Computed values

rhombohedral Sc2Zr3Zn2 (space group R3m, No. 160), point defect Mg(Zn) (next to 4 Sc, 3 Zn and 4 Zr), 1 out of 8 by r2SCAN (remark: doubtful: the average over energy may be far from the value at the Fermi level itself, and can even change the other way) => density of states within about 0.4 eV of the Fermi level 0.683 states/eV per atom
In3AlAs2Sb2 (space group P3m1), (11-20) surface, 6.6 Å film by r2SCAN => electron affinity 4.24 eV